When the reaction MoO2Cl2 → MoOCl2* + O* on Mo(110) surface covered by half a monolayer of oxygen on triply coordinated sites in a (2×1) pattern (cell footprint 1.12 nm²) is calculated with r²SCAN+rVV10, the Mo-O distance at the transition state (a bond that the reaction breaks) is 2.71 Å and the lower bound on the transition state's imaginary frequency is 43 cm-1. When the reaction Mo(cht)(CO)3 → Mo(cht)(CO)2* + CO (Mo(cht)(CO)3 = tricarbonyl(cycloheptatriene)molybdenum) on native oxide of tungsten, modeled as amorphous WO3 with 4.1 OH per nm² (cell footprint 1.46 nm²) is calculated with r²SCAN+rVV10 (remark: a structure isn't fully relaxed; one patch of a glass that a learned potential made), the Mo-O distance at the transition state (a bond that the reaction forms) is 2.31 Å, the Mo-C distance at the transition state (a bond that the reaction breaks) is 2.82 Å and the lower bound on the transition state's imaginary frequency is 89 cm-1. We ran r²SCAN+rVV10 on the reaction OMe* + MoOCl4 → Cl* + MoOCl3(OMe) on α-cristobalite SiO2(101) with 4.9 OCH3 per nm² (1.63 nm² cell) and found that its Mo-O distance at the transition state (a bond that the reaction forms) is 1.99 Å, its Cl-Si distance at the transition state (a bond that the reaction forms) is 2.15 Å, its O-Si distance at the transition state (a bond that the reaction breaks) is 2.09 Å, its Mo-Cl distance at the transition state (a bond that the reaction breaks) is 2.73 Å, its lower bound on the transition state's imaginary frequency is 60 cm-1 and its zero-point correction to the transition-state energy (relative to the separated reactants) is 0.01 eV. When the reaction MoO2Cl2 → MoOCl2* + O* on bare Pnma-NiSi(010) (b < a, c) (cell footprint 1.13 nm²) is calculated with r²SCAN+rVV10 (remark: other bonds change too; the slab has a lower form), the Mo-O distance at the transition state (a bond that the reaction breaks) is 2.92 Å and the lower bound on the transition state's imaginary frequency is 152 cm-1.